First-principles data

r2SCAN+rVV10 gives DySI (space group Pmmn, no. 59) a Dy-projected mean phonon frequency of 107 cm^-1, a S-projected mean phonon frequency of 241 cm^-1 and an I-projected mean phonon frequency of 76 cm^-1. r²SCAN gives BaRh2Ge2 (space group I4/mmm, no. 139) a Ba-projected mean phonon frequency of 84 cm^-1, a Rh-projected mean phonon frequency of 165 cm^-1 and a Ge-projected mean phonon frequency of 185 cm^-1. r2SCAN+U gives Bi2MnRuO8 (space group Cmmm, no. 65) a ⟨ω_ph⟩ of 312 cm^-1, a Debye temp. (from avg. phonon frequency) of 598 K, a width of the widest forbidden frequency range between phonon bands of 36 cm^-1, an E_ZPE of 57.9 meV atom⁻¹ and a constant-volume specific heat (Cv, 298 K) of 0.345 J/(g K). r2SCAN+rVV10 predicts that Cu2ZnGeTe4 (space group I-4, no. 82) has a Cu-projected mean phonon frequency of 131 cm^-1, a Zn-projected mean phonon frequency of 142 cm^-1, a Ge-projected mean phonon frequency of 175 cm^-1 and a Te-projected mean phonon frequency of 118 cm^-1.